We ran LAK + Landauer transport on Mg segregated to the Σ3 (112)[1-10] coherent twin STGB in body-centred cubic W (occupying W lattice sites, 8.13 solutes per nm²) (remark: the same calculation in r2SCAN missed its lab check on pure metals' clean boundaries; the functionals differ widely on the added resistance; may not be converged) and found that its added area-specific resistance vs. the undoped boundary is 0.9 fΩ m², its specific resistance is 2.01 fΩ m², its mean electron reflection probability is 59.5 % and its G/A (Landauer) is 0.2964 ×10¹⁵ S/m². When the Ni-decorated Σ5(001) twist GB in fcc-Cu (occupying Cu lattice sites, 3.13 solutes per nm²) is calculated with PBEsol + Landauer transport (remark: the same calculation in r2SCAN missed its lab check on pure metals' clean boundaries; the solute hardly binds there; the solute's site lies off the boundary plane; may not be converged), the added area-specific resistance vs. the undoped boundary is 0.039 fΩ m², the specific resistance is 0.199 fΩ m², the mean electron reflection probability is 18.1 % and the G/A (Landauer) is 0.9091 ×10¹⁵ S/m². When S at the (20-21)[1-210] symmetric tilt grain boundary in hcp Ru (occupying Ru lattice sites, 1.39 solutes per nm²) is calculated with PBEsol + Landauer transport (remark: the same calculation in r2SCAN missed its lab check on pure metals' clean boundaries; may not be converged), the added area-specific resistance vs. the undoped boundary is 0.058 fΩ m², the specific resistance is 0.530 fΩ m², the mean electron reflection probability is 44.2 % and the G/A (Landauer) is 0.8343 ×10¹⁵ S/m². We ran PBEsol + Landauer transport on the O-doped Σ3 (112)[1-10] symmetric tilt grain boundary of fcc Al (interstitial solute, 5.12×10¹⁴ atoms/cm²) (remark: the same calculation in r2SCAN missed its lab check on pure metals' clean boundaries; the solute changed the boundary's structure; may not be converged) and found that its added area-specific resistance vs. the undoped boundary is 0.237 fΩ m², its specific resistance is 0.533 fΩ m², its mean electron reflection probability is 44.3 % and its G/A (Landauer) is 0.8325 ×10¹⁵ S/m². When Ta solute at the Ir Σ5(310)[001] STGB (fcc) (occupying Ir lattice sites, 1.07 solutes per nm²) is calculated with r²SCAN + Landauer transport (remark: this method missed its lab check on pure metals' clean boundaries; may not be converged), the added area-specific resistance vs. the undoped boundary is 0.053 fΩ m², the specific resistance is 0.842 fΩ m², the mean electron reflection probability is 63.3 % and the G/A (Landauer) is 0.7513 ×10¹⁵ S/m².